Relaxed structures from a DFT study of Cu on Al's site at the Al core of the 30° Shockley partial in AlAs (F-43m)

They can include metastable forms and reference structures, such as a clean host or a free molecule. Learned potentials proposed many of the starting structures, and made any amorphous part.

The defect in the dipole's cell (Al287As288Cu, charge +1, net moment 1 μB), relaxed in r2SCAN:
576
Lattice="21.4726 -19.6914 0.9582 20.3661 19.6914 -0.876 0 0 16.0645" pbc="T T T"
As 12.513 9.413 -0.371
Al 14.848 10.229 -0.259
Al 28.769 10.239 -0.318
As 17.218 6.143 -0.2
As 24.187 6.134 -0.161
Al 19.542 6.954 -0.165
Al 26.496 6.954 -0.214
As 19.513 9.411 -0.189
As 26.465 9.408 -0.233
Al 21.833 10.225 -0.182
As 14.871 12.695 -0.246
As 21.832 12.683 -0.158
Al 17.204 13.512 -0.172
Al 24.147 13.499 -0.185
As 21.949 2.856 -0.073
Al 17.289 3.688 -0.128
Al 24.256 3.678 -0.09
As 17.266 15.973 -0.097
As 24.168 15.958 -0.115
Al 19.601 16.806 -0.067
Al 15.243 0.417 0.045
As 12.997 -0.46 0.126
As 19.77 -0.414 0.061
As 26.85 -0.404 0.111
Al 22.079 0.401 0.057
Al 29.182 0.464 0.135
Al 19.907 -2.869 0.175
Al 13.018 -2.923 0.277
Al 26.931 -2.866 0.268
As 29.341 -6.96 0.397
As 31.696 -3.598 0.416
Al 10.745 -6.306 0.457
Al 31.665 -6.086 0.491
As 10.78 -3.895 0.463
As 8.402 -7.012 0.585
Al 6.101 -2.903 0.7
Al 34.069 -2.804 0.77
As 6.146 -0.43 0.84
Al 3.906 0.442 0.941
As 34.169 -0.377 1.045
As 41.26 -0.421 1.031
Al 38.957 0.41 1.077
As 4.235 2.884 1.192
Al 6.596 3.683 1.265
As 6.653 6.143 1.371
Al 34.553 3.796 1.452
As 34.607 6.236 1.493
Al 8.999 6.928 1.556
Al 11.345 10.255 1.614
As 9.595 -0.614 1.749
As 11.442 2.818 1.664
As 32.303 2.992 1.717
As 13.708 6.137 1.714
Al 29.956 7.018 1.656
As 29.94 9.46 1.671
Al 13.766 3.678 1.789
As 27.664 6.153 1.786
Al 23.025 6.95 1.845
Al 16.039 6.955 1.794
As 16.02 9.416 1.763
As 22.993 9.406 1.823
Al 18.349 10.23 1.816
Al 25.306 10.221 1.784
As 18.361 12.692 1.839
As 25.298 12.676 1.807
As 18.462 2.862 1.904
As 25.418 2.858 1.923
Al 20.778 3.678 1.922
Al 27.712 3.697 1.864
As 20.709 6.134 1.852
Al 20.685 13.51 1.859
As 20.735 15.971 1.935
Al 23.056 16.803 1.919
Al 21.078 -15.986 2.143
As 16.313 -0.413 2.108
As 23.267 -0.421 2.066
Al 11.787 0.403 2.053
Al 18.618 0.41 2.069
Al 25.57 0.404 2.051
Cu 32.318 0.685 2.103
As 18.763 -16.819 2.17
As 21.145 -13.526 2.231
Al 23.468 -12.708 2.246
As 21.087 -3.688 2.19
Al 16.443 -2.87 2.212
Al 23.404 -2.876 2.202
Al 16.546 -12.667 2.288
As 16.541 -10.217 2.321
As 23.493 -10.246 2.28
Al 18.854 -9.41 2.278
Al 25.82 -9.434 2.328
As 18.829 -6.955 2.266
As 25.816 -6.971 2.308
Al 14.184 -6.161 2.344
Al 21.145 -6.145 2.254
As 14.143 -3.703 2.305
As 28.12 -3.688 2.305
As 30.282 -0.396 2.272
Al 28.144 -6.152 2.381
Al 9.564 -3.015 2.389
Al 30.453 -2.842 2.387
As 30.494 -10.286 2.474
Al 11.896 -9.443 2.454
As 11.882 -6.997 2.488
As 32.835 -6.957 2.523
Al 7.24 -6.207 2.606
Al 35.177 -6.162 2.709
As 7.254 -3.756 2.659
Al 7.497 0.413 2.728
As 35.23 -3.7 2.77
Al 37.578 -2.881 2.871
As 2.83 -0.423 2.956
Al 0.536 0.419 3.002
Al 35.46 0.409 3.004
As 37.765 -0.421 3.053
As 7.819 2.822 3.259
As 35.691 2.866 3.388
Al 33.433 7.011 3.517
Al 10.19 3.588 3.606
Al 31.111 3.864 3.634
As 10.182 6.071 3.594
As 12.512 9.412 3.646
As 31.098 6.285 3.668
Al 12.512 6.935 3.699
Al 28.78 10.245 3.699
As 14.947 2.856 3.838
As 17.213 6.134 3.817
Al 26.5 6.965 3.797
As 19.514 9.41 3.826
As 26.471 9.419 3.784
Al 14.846 10.233 3.76
Al 21.836 10.227 3.834
As 14.864 12.702 3.772
Al 17.198 13.514 3.846
Al 24.162 13.51 3.83
As 21.951 2.857 3.942
As 28.865 2.88 3.867
Al 17.279 3.676 3.893
Al 24.255 3.679 3.922
As 24.193 6.136 3.854
Al 19.538 6.95 3.852
As 21.845 12.689 3.857
As 17.25 15.976 3.922
As 24.215 15.974 3.898
Al 19.583 16.804 3.951
As 22.219 -16.813 4.147
As 19.807 -0.418 4.072
As 26.645 -0.439 4.112
Al 15.089 0.409 4.082
Al 22.107 0.404 4.066
Al 28.903 0.409 4.095
Al 17.619 -15.984 4.193
Al 24.551 -15.986 4.165
Al 19.989 -12.701 4.248
As 17.613 -3.693 4.217
As 24.575 -3.704 4.233
Al 19.919 -2.873 4.19
As 12.75 -0.428 4.189
As 17.675 -13.522 4.279
As 24.625 -13.526 4.257
Al 26.958 -12.715 4.327
As 26.992 -10.251 4.349
As 20.004 -10.241 4.283
Al 15.378 -9.421 4.341
Al 22.324 -9.428 4.285
As 15.357 -6.969 4.336
As 22.306 -6.969 4.271
Al 24.63 -6.161 4.301
Al 17.666 -6.149 4.276
Al 12.959 -2.882 4.298
Al 26.896 -2.887 4.274
As 13.071 -10.242 4.431
As 29.337 -6.965 4.413
As 31.697 -3.643 4.428
Al 29.327 -9.44 4.459
Al 10.69 -6.146 4.481
Al 31.67 -6.123 4.509
As 10.646 -3.656 4.494
As 8.396 -6.994 4.602
Al 6.173 -2.9 4.712
Al 34.051 -2.862 4.761
As 6.43 -0.434 4.807
Al 32.081 0.655 4.836
Al 4.087 0.411 4.926
As 34.266 -0.397 5.021
As 41.185 -0.422 5.059
Al 38.887 0.42 5.097
As 4.265 2.867 5.199
Al 6.614 3.672 5.264
Al 34.559 3.745 5.401
As 6.662 6.136 5.375
As 34.582 6.192 5.501
As 32.249 2.972 5.59
Al 9.004 6.928 5.566
Al 11.347 10.252 5.634
As 11.4 2.788 5.706
As 13.697 6.118 5.734
Al 29.946 7.022 5.697
As 29.937 9.463 5.701
Al 13.744 3.653 5.816
As 27.655 6.16 5.806
Al 16.032 6.944 5.81
As 16.018 9.408 5.776
As 22.992 9.404 5.839
Al 18.348 10.226 5.83
Al 25.305 10.217 5.802
As 18.363 12.688 5.85
As 25.293 12.67 5.829
As 18.467 2.861 5.918
As 25.408 2.859 5.944
Al 20.782 3.677 5.938
Al 27.697 3.706 5.853
As 20.71 6.133 5.868
Al 23.026 6.948 5.86
Al 20.688 13.509 5.87
As 20.741 15.971 5.939
Al 23.062 16.808 5.919
As 16.332 -0.42 6.061
As 23.236 -0.427 6.11
As 30.222 -0.385 6.062
Al 18.629 0.409 6.053
Al 25.527 0.405 6.109
As 18.745 -16.815 6.191
Al 21.066 -15.984 6.164
As 21.139 -13.525 6.249
As 21.079 -3.695 6.214
Al 16.442 -2.876 6.212
Al 23.394 -2.882 6.224
Al 16.528 -12.69 6.299
Al 23.462 -12.702 6.264
As 16.529 -10.235 6.341
As 23.49 -10.243 6.296
Al 18.845 -9.422 6.296
Al 25.819 -9.432 6.347
As 18.821 -6.964 6.288
As 25.816 -6.969 6.323
Al 14.187 -6.168 6.344
Al 21.138 -6.152 6.274
As 14.144 -3.712 6.283
As 28.113 -3.685 6.314
Al 11.662 0.389 6.272
Al 11.894 -9.449 6.439
As 11.884 -7.004 6.436
Al 28.145 -6.153 6.397
Al 30.439 -2.836 6.352
As 30.496 -10.286 6.488
As 32.837 -6.96 6.547
Al 7.236 -6.218 6.635
Al 9.538 -3.012 6.627
Al 35.173 -6.149 6.727
As 7.232 -3.772 6.713
As 35.211 -3.672 6.799
Al 37.566 -2.873 6.89
As 2.857 -0.416 6.899
Al 7.368 0.438 6.949
Al 0.556 0.42 6.965
As 37.681 -0.405 7.084
Al 35.375 0.475 7.131
As 9.542 -0.606 7.25
As 7.781 2.857 7.296
As 35.638 2.909 7.416
Al 33.43 7.004 7.531
Al 10.167 3.606 7.636
As 10.174 6.084 7.612
Al 31.111 3.728 7.651
As 31.123 6.182 7.665
Al 12.509 6.937 7.716
As 12.514 9.412 7.663
Al 28.768 10.239 7.72
As 17.22 6.141 7.833
Al 26.492 6.956 7.821
As 19.514 9.41 7.843
As 26.463 9.409 7.804
Al 14.848 10.233 7.77
As 14.87 12.702 7.779
Al 24.148 13.498 7.848
As 14.971 2.858 7.852
As 28.845 2.889 7.872
Al 17.291 3.686 7.906
Al 24.251 3.679 7.945
As 24.185 6.133 7.874
Al 19.544 6.952 7.868
Al 21.834 10.224 7.851
As 21.833 12.683 7.874
Al 17.206 13.514 7.856
As 17.265 15.978 7.925
As 24.169 15.957 7.916
Al 29.038 0.455 8.04
As 21.946 2.855 7.963
Al 19.601 16.808 7.96
As 19.762 -0.417 8.099
As 26.751 -0.42 8.107
Al 15.245 0.416 8.079
Al 22.069 0.4 8.099
As 22.228 -16.813 8.153
Al 17.6 -15.982 8.21
Al 24.56 -15.987 8.168
As 17.593 -3.69 8.235
As 24.585 -3.695 8.249
Al 19.904 -2.873 8.209
As 12.999 -0.46 8.16
As 17.665 -13.522 8.295
As 24.628 -13.528 8.264
Al 19.984 -12.703 8.264
Al 26.965 -12.724 8.337
As 20.003 -10.243 8.299
Al 22.324 -9.427 8.302
As 22.311 -6.968 8.287
Al 24.635 -6.156 8.317
Al 17.652 -6.148 8.294
Al 13.018 -2.923 8.311
Al 26.908 -2.877 8.289
As 26.995 -10.256 8.364
As 13.049 -10.234 8.445
Al 15.365 -9.423 8.357
As 15.339 -6.967 8.355
As 29.338 -6.963 8.429
As 31.68 -3.609 8.431
Al 29.329 -9.442 8.474
Al 10.745 -6.307 8.491
Al 31.665 -6.104 8.521
As 10.78 -3.896 8.497
As 8.402 -7.013 8.621
Al 6.102 -2.903 8.732
Al 34.04 -2.85 8.818
As 6.146 -0.43 8.87
As 41.239 -0.416 9.05
Al 3.906 0.443 8.968
Al 38.933 0.419 9.084
As 34.234 -0.387 9.155
As 4.236 2.885 9.223
Al 6.597 3.683 9.297
As 6.654 6.144 9.403
Al 34.565 3.772 9.474
As 34.588 6.212 9.524
Al 9 6.928 9.589
Al 11.346 10.255 9.648
As 11.442 2.817 9.697
As 32.25 3.035 9.691
As 13.708 6.137 9.747
Al 29.959 6.997 9.687
As 29.943 9.443 9.703
As 9.595 -0.614 9.782
Al 13.766 3.678 9.822
As 27.664 6.149 9.821
Al 16.039 6.955 9.824
As 16.021 9.417 9.791
Al 18.349 10.231 9.846
Al 25.306 10.22 9.82
As 25.297 12.675 9.841
As 18.464 2.861 9.94
Al 27.711 3.695 9.9
As 20.71 6.133 9.887
Al 23.026 6.948 9.883
As 22.992 9.405 9.858
As 18.361 12.693 9.867
Al 20.685 13.511 9.889
Al 23.056 16.804 9.948
As 25.42 2.856 9.96
Al 20.782 3.677 9.96
As 20.735 15.973 9.962
As 16.315 -0.414 10.144
As 23.268 -0.424 10.108
As 30.122 -0.426 10.112
Al 11.787 0.403 10.086
Al 18.62 0.409 10.11
Al 25.569 0.403 10.099
As 18.747 -16.815 10.195
Al 21.07 -15.986 10.171
As 21.084 -3.691 10.224
Al 16.443 -2.871 10.246
Al 23.401 -2.879 10.238
Al 32.271 0.667 10.165
As 21.14 -13.527 10.261
Al 16.535 -12.682 10.32
Al 23.465 -12.709 10.277
As 23.49 -10.248 10.312
Al 18.848 -9.418 10.31
As 18.825 -6.962 10.299
As 25.813 -6.973 10.339
Al 21.141 -6.149 10.287
As 14.143 -3.706 10.338
As 28.104 -3.693 10.334
As 16.533 -10.23 10.353
Al 25.819 -9.436 10.361
Al 14.183 -6.165 10.377
Al 28.142 -6.158 10.415
Al 9.563 -3.015 10.422
Al 30.433 -2.866 10.392
As 30.495 -10.284 10.507
Al 11.896 -9.452 10.486
As 11.882 -7.005 10.521
As 32.837 -6.954 10.557
Al 7.239 -6.207 10.641
Al 35.182 -6.169 10.741
As 7.253 -3.756 10.692
As 35.237 -3.703 10.807
Al 7.496 0.414 10.759
Al 37.593 -2.892 10.904
As 2.829 -0.422 10.98
Al 0.536 0.422 11.021
As 37.818 -0.433 11.091
Al 35.545 0.412 11.141
As 7.819 2.822 11.291
As 35.68 2.875 11.437
Al 10.189 3.588 11.638
As 10.182 6.072 11.626
Al 33.441 7.004 11.561
Al 31.119 3.836 11.729
As 31.11 6.26 11.699
Al 12.511 6.936 11.732
As 12.512 9.413 11.679
Al 28.783 10.238 11.73
As 17.212 6.135 11.849
Al 26.506 6.958 11.838
As 26.474 9.414 11.818
Al 14.847 10.228 11.789
As 14.868 12.694 11.802
As 14.947 2.856 11.87
As 28.878 2.873 11.904
Al 17.278 3.677 11.925
As 24.198 6.133 11.89
Al 19.537 6.952 11.885
As 19.513 9.412 11.858
Al 21.834 10.229 11.866
As 21.842 12.691 11.889
Al 17.202 13.508 11.878
Al 24.16 13.511 11.862
As 24.213 15.976 11.93
As 21.961 2.857 11.98
Al 24.267 3.676 11.966
As 17.258 15.97 11.956
Al 19.59 16.803 11.982
As 19.82 -0.416 12.112
As 26.706 -0.429 12.145
Al 15.087 0.408 12.115
Al 22.124 0.404 12.115
Al 28.984 0.414 12.129
As 22.216 -16.81 12.174
Al 17.62 -15.98 12.228
Al 24.549 -15.984 12.194
Al 19.922 -2.872 12.226
As 12.749 -0.429 12.222
As 17.673 -13.52 12.313
As 24.625 -13.525 12.288
Al 19.99 -12.7 12.28
As 20.004 -10.24 12.315
Al 22.325 -9.425 12.317
As 22.31 -6.966 12.303
Al 24.634 -6.157 12.334
Al 17.667 -6.149 12.309
As 17.615 -3.693 12.25
As 24.583 -3.698 12.267
Al 12.959 -2.883 12.33
Al 26.906 -2.882 12.316
Al 26.959 -12.713 12.359
As 26.994 -10.247 12.381
Al 15.379 -9.423 12.375
As 15.358 -6.971 12.369
As 29.342 -6.957 12.445
As 13.072 -10.249 12.464
Al 29.329 -9.436 12.491
Al 10.689 -6.148 12.512
Al 31.673 -6.105 12.538
As 10.646 -3.658 12.526
As 31.701 -3.612 12.452
As 8.397 -7 12.633
Al 6.171 -2.899 12.744
Al 34.078 -2.879 12.819
As 6.427 -0.433 12.838
Al 4.084 0.413 12.956
As 34.407 -0.437 13.148
As 41.217 -0.424 13.088
Al 38.932 0.423 13.14
Al 32.263 0.67 13.16
As 4.263 2.869 13.229
Al 6.612 3.673 13.295
As 6.662 6.137 13.406
Al 34.595 3.763 13.485
As 34.598 6.208 13.547
Al 9.003 6.929 13.598
As 11.398 2.788 13.738
As 32.287 3.025 13.699
Al 29.959 7.011 13.736
As 29.942 9.454 13.729
Al 11.345 10.26 13.665
Al 13.742 3.653 13.847
As 13.696 6.118 13.766
As 27.668 6.147 13.842
Al 16.03 6.945 13.842
As 16.017 9.407 13.809
Al 25.305 10.217 13.833
As 18.467 2.863 13.949
Al 27.729 3.69 13.917
As 20.71 6.135 13.899
Al 23.026 6.949 13.892
As 22.991 9.405 13.871
Al 18.346 10.225 13.863
As 18.362 12.687 13.884
As 25.292 12.671 13.859
Al 20.686 13.509 13.904
As 25.434 2.856 13.984
Al 20.783 3.679 13.97
As 20.74 15.971 13.973
Al 23.061 16.808 13.953
As 16.332 -0.419 14.093
As 30.273 -0.374 14.128
Al 18.63 0.41 14.085
As 18.75 -16.809 14.223
Al 21.069 -15.981 14.194
As 21.09 -3.687 14.248
Al 16.443 -2.875 14.244
As 23.287 -0.418 14.151
Al 25.599 0.404 14.164
As 21.142 -13.521 14.28
Al 16.541 -12.679 14.34
Al 23.465 -12.699 14.295
As 23.494 -10.238 14.328
Al 18.851 -9.415 14.33
As 18.827 -6.958 14.321
Al 21.145 -6.145 14.307
As 14.144 -3.711 14.315
As 28.13 -3.675 14.349
Al 23.407 -2.875 14.261
Al 11.659 0.389 14.304
As 16.537 -10.226 14.375
Al 25.823 -9.427 14.379
As 25.822 -6.963 14.355
Al 14.188 -6.167 14.376
Al 28.152 -6.143 14.431
Al 30.464 -2.832 14.409
As 30.496 -10.284 14.521
Al 11.896 -9.449 14.471
As 11.884 -7.004 14.466
As 32.835 -6.951 14.579
Al 7.235 -6.218 14.664
As 7.231 -3.772 14.743
Al 9.537 -3.012 14.658
Al 35.179 -6.165 14.762
As 35.23 -3.704 14.84
Al 37.579 -2.88 14.928
As 2.863 -0.416 14.934
Al 0.565 0.421 15.005
Al 7.364 0.438 14.982
As 37.768 -0.418 15.124
As 9.539 -0.606 15.281
Al 35.477 0.443 15.254
As 7.779 2.857 15.327
As 35.672 2.901 15.479
As 10.173 6.084 15.644
Al 33.438 7.022 15.576
Al 10.165 3.606 15.667
As 31.133 6.203 15.712
Al 12.508 6.938 15.747
Al 31.169 3.75 15.797
As 14.97 2.859 15.883
As 28.895 2.889 15.932
As 22.229 -16.812 16.185
Al 24.561 -15.986 16.2
Al 17.614 -15.977 16.254
As 17.679 -13.516 16.332
As 24.63 -13.526 16.296
Al 19.993 -12.697 16.298
As 20.011 -10.236 16.332
Al 22.331 -9.421 16.334
As 22.32 -6.96 16.319
Al 17.656 -6.143 16.326
Al 24.644 -6.146 16.35
As 17.596 -3.685 16.267
As 24.603 -3.684 16.282
Al 26.965 -12.722 16.369
As 26.996 -10.254 16.396
Al 15.371 -9.414 16.391
As 15.343 -6.959 16.387
As 13.054 -10.218 16.478
Al 29.329 -9.438 16.506
